Task: estimate the DFT (PBEsol) result for FeCu₃C₆N₆ (P3̄1m).
Answer: avg. NN distance rNN 1.331 Å and ⟨dNN⟩ (Cu site, 2-fold coordination) 1.778 Å